DFT results

crystal & symmetry & system & method & remark & result \\
\hline
H4MgCdO4 & - & sheet & DFT (PBE) & - & ionization potential 4.13 eV \\
Ti2NbTaSi4 & Pmmm & - & PET-OMat-S (machine-learned potential) & without LO-TO splitting & ω$_{max}$(Γ) 384 cm⁻¹ \\
orthorhombic AgI$_3$KLi & Pmm2 & - & DFT (PBEsol) & - & average volume per atom 34.5 A^3/atom \\
HfZr2N3 & C2/m & - & DFT (PBE) & - & average volume per atom 12.0 A^3/atom \\